Simulation summary

- SnGe$_5$Te$_6$ (No. 10): PET-OMat-S (machine-learned potential) E$_f$ -0.11 eV per atom
- SrMg$_2$As$_2$O$_8$ (No. 147): r²SCAN average volume per atom 15.7 Å³ per atom
- SrGeCl$_6$ (No. 225): HSE06+BSE lowest direct exciton binding energy 1.721 eV, E$_{opt}$ (first bright exciton) 2.056 eV
- In3GaTa4O16 (C2): MN15-L orientationally averaged effective hole mass (harmonic average) 2.088 m₀